DFT results

formula, symmetry, system, theory, remark, result
gas-phase ion-pair formation e⁻ + SiHMeCl → SiHCl⁻ + CH3⁺ + e⁻, -, -, ωB97M-V//ωB97X-D3(BJ), not checked against measurements, thermodynamic threshold energy at 0 K 11.04 eV
O₂* → 2 O* on Al/Ni-terminated NiAl(110), -, -, optB88-vdW//rev-vdW-DF2, "the same calculation in rev-vdW-DF2 missed its lab check; it probably has a faster way to split; no saddle, as the path falls straight to the products; a reactant or product has no intact minimum", "highest energy on the proposed pathway, relative to the vapour-phase reactant -1.97 eV"
aqueous [MoO2(C9H6NO)(OH)(H2O)], -, "distorted octahedral, singlet, ligand bound by 1 phenolic O and 1 ring N; ligand, in any protonation state: 8-hydroxyquinolinate", B3LYP-D4/C-PCM with no outer waters, -, highest ν_harm 3830 cm-1
Si(110):H with one H bonded to each outermost Si, -, "reaction Si-H* + SiMe3(NMe2) → Si-SiMe3* + HNMe2 (ligand exchange on a hydrogen-ended surface), 1.25 nm² surface cell", r2SCAN+rVV10, -, new Si-Si bond length in the product 2.40 Å
non-crystalline In–Ga–Zn oxide with [In]:[Ga]:[Zn] = 1:4:1, -, "O atom (bonded to 1 In and 2 Ga; 2.59 Å from the defect) at an O vacancy holding one H (charge -1; as H on metal; the missing O was bonded to 1 In and 2 Ga; nearest metals Ga at 1.4 Å, In at 1.9 Å, Ga at 2.1 Å, In at 3.4 Å and Ga at 3.5 Å)", HSE06 on r2SCAN geometries, "such values missed their lab check; a learned potential made the glass; metals trap two of the electrons, and in HSE06 such forms are almost never as stable as charge +1", ¹⁷O quadrupolar coupling constant C_Q 5.59 MHz
cristobalite-like GeSe₂, #122, point defect Siᵢ, r2SCAN+rVV10, this charge state isn't settled, Bader charge on Si for defect charge state q = +4 1.92 e
gas-phase dissociation HfMe4⁺ → HfMe3⁺ + CH3, -, -, ωB97M-V//ωB97X-D3(BJ), not checked against measurements, dissociation energy (T = 0 K) 0.97 eV
"Li/1H-WSe₂ monolayer with one upper-face Se monovacancy (one Li atom, no substrate)", -, at the top of the penetration barrier, r2SCAN+rVV10, the path crosses beside the opening, "height relative to the layer mid-plane (negative below) -0.46 Å; Bader charge of Li 0.79 e; Hirshfeld atomic spin moment, Li 0.03 Bohr magnetons; net spin moment 1 Bohr magnetons; shortest Li–Se interatomic distance 2.27 Å; shortest Li–W interatomic distance 2.29 Å"
gas-phase dissociative ionization e⁻ + PdCp(allyl) → PdCp + allyl⁺ + 2 e⁻, -, -, B2GP-PLYP-D3(BJ)//ωB97X-D3(BJ), not checked against measurements; a structure keeps a stray imaginary mode, thermodynamic threshold energy at 0 K 11.32 eV
pristine copper (111) substrate, -, "Si atom (bonded to 3 H and N) of intact adsorbed trisilylamine, at a coverage of 1.14/nm²", PBEsol ΔSCF on r2SCAN+rVV10 geometries, not checked against measurements, "Si 2p3/2 binding energy shift relative to Si bonded to 3 H and N in gas-phase SiH₃(NSi₂H₆), with the work function of the adsorbate-free surface added -1.19 eV"
a free-standing (001) film of 4 cation layers cut from monoclinic (P21/c) Hf0.5Zr0.5O2, -, "Hf and Zr in alternate planes, with 2 H2O taken up on each face per 27 Å² cell", HSE06 on r2SCAN+rVV10 geometries, not checked against measurements; sensitive to the arrangement of H; the k-mesh can miss a band edge, IE (higher-E_vac face) 7.27 eV; E_vac − E_VBM at the surface with the lower E_vac 7.10 eV; EA (higher-vacuum-level surface) 1.69 eV; E_vac − E_CBM on the side where the vacuum level is lower 1.51 eV; computed bandgap energy (counting any surface states) 5.58 eV
Σ13 [1̄11] STGB on the (431) plane in BCC Mo, -, -, GGA-PBEsol, not checked against measurements, W_sep 4.79 J/m2
pristine ruthenium (0001) substrate, -, "C atom (bonded to 3 H and Si; one of 3 alike) of intact adsorbed SiMe3F, at a coverage of 0.99/nm²", r2SCAN on r2SCAN+rVV10 geometries, "at best metastable, as a reacted form is lower", "Q_Bader of C (ground state) -0.82 e; atoms-in-molecules (AIM) charge on C with the core vacancy present and its charge counted -1.46 e; screening electrons gained by the adsorbate with the core hole (Bader count, which overstates charge transfer) 0.28; initial-state ΔBE(C 1s) range across like atoms (max − min) 0.05 eV"
non-crystalline In–Ga–Zn oxide with [In]:[Ga]:[Zn] = 4:1:1, -, "O atom (bonded to 3 In and 1 Zn; 3.38 Å from the defect) at an O vacancy holding two H (charge 0; as two H on metals; the missing O was bonded to 4 In; nearest metals In at 2.2 Å, In at 2.2 Å, In at 2.2 Å, In at 2.3 Å and In at 3.7 Å)", r²SCAN, not checked against measurements; a learned potential made the glass; includes a lasting rearrangement of the glass; with the core hole its sign may differ, "initial-state ΔBE(O 1s) vs. the O mean in the defect-free film 0.52 eV; O 1s binding energy shift without final-state effects, relative to the same atom in the absence of the defect 0.13 eV"
water-solvated [MnF(OH)(H₂O)₄] complex, -, "octahedral, spin multiplicity 6", B3LYP-D4/C-PCM with no outer waters, -, length of the Mn–F bond 2.014 Å; Mn–O(hydroxide) bond distance 2.037 Å; shortest Mn–Ow bond distance 2.329 Å; max. manganese–water bond length r(Mn–Ow) 2.337 Å
(101) surface of α-cristobalite SiO₂ with 4.9 Q³ silanols/nm², -, "band of the Si-O stretch of OH bonded to Si (the lower in wavenumber of 2 such; one mode per cell) at the reacting site after the step O-SiH3* + H2O → O-SiH2(OH)* + H2 (earlier: SiH3(NiPr2) binds at O-H and loses NiPr2 as HNiPr2), cell area 1.6 nm²", rev-vdW-DF2, not checked against measurements; the product may have lower forms, IR intensity per cell with the field normal to the surface 3.5 km/mol
single S-for-Si substitution 0.6 Å under the mixed Co–Si termination of CoSi(100), -, sulfur relaxes away from the ideal site, r2SCAN+rVV10 on rescaled rev-vdW-DF2 geometries, the same calculation in rev-vdW-DF2 missed its lab check on pure metals; the slab may have a lower magnetic state, "solute segregation energy (zero at the corresponding site 4.4 Å deep, negative where this site is more stable) -1.82 eV"
Ta₂N, #164, "randomly distributed substitutional Al on Ta sites, 5% of Ta sites, equivalent to 3.0 per 100 total lattice sites", GGA-PBEsol, -, smallest nearest-neighbour separation between aluminum atoms 2.77 Å; shortest Al–N distance 2.11 Å; shortest Al–Ta distance 2.81 Å; smallest nearest-neighbour separation between nitrogen atoms 2.83 Å; shortest N–Ta distance 2.12 Å; smallest nearest-neighbour separation between tantalum atoms 2.90 Å
am-Ga₂O₃, -, "O atom (bonded to 3 Ga; 3.55 Å from the defect) at interstitial H (charge +1; as a hydroxyl; nearest metals Ga at 2.4 Å, Ga at 2.5 Å, Ga at 2.5 Å, Ga at 2.7 Å and Ga at 2.8 Å)", LAK on r2SCAN geometries, such values missed their lab check; a learned potential made the glass, ¹⁷O quadrupolar coupling constant C_Q 6.59 MHz
gas-phase dissociation Ru(acac)(CO)2⁻ → Ru(CO)2⁻ + acac, -, acac: acetylacetonato, ωB97M-V//ωB97X-D3(BJ), not checked against measurements, dissociation energy (T = 0 K) 4.96 eV
dissociation step *CHC → *CH + *C on the Si-terminated (101̄2) facet of TaSi₂, -, -, optB88-vdW//rev-vdW-DF2, the same calculation in rev-vdW-DF2 missed its lab check, activation barrier relative to the adsorbed reactant 1.13 eV
clean (110) surface of tungsten, -, "reaction SiH2I2 → SiH2I* + I* at a full inhibitor layer of butanethiol (bound by BuSH → C4H9* + S* + ½ H2; 2.7 per nm²), less one molecule per cell,, 1.48 nm² surface unit cell, gas-phase pressure of 10 Pa", transition-state theory on optB88-vdW//r2SCAN+rVV10, "not checked against measurements; the product can fall back, so it assumes a further step that takes 1 s; with estimated vibrations", "log10(r_net / s⁻¹) per site at 250 °C, competing reactions neglected 0.4; log10(r_net / s⁻¹) per site at 400 °C, competing reactions neglected 0.3; log10(r_net / s⁻¹) per site at 550 °C, competing reactions neglected 0.3"
pristine (100) surface of TiN, -, "reaction Zr(NMe2)4 → C8H23N4Zr* + H* (by C-H scission, with the H going to the surface's N; Zr(NMe2)4 = tetrakis(dimethylamido)zirconium), 1.16 nm² supercell", r2SCAN+rVV10, -, dTS(H–N) of the bond formed in the reaction 1.18 Å; dTS(C–H) of the bond cleaved in the reaction 1.47 Å; lower bound on the imaginary frequency of the transition state 708 cm-1
gas-phase dissociation PtI4⁺ (rearranged) → PtI3⁺ (rearranged) + I, -, -, ωB97M-V//ωB97X-D3(BJ), not checked against measurements; a ground state's spin is unsure, dissociation energy (T = 0 K) 1.63 eV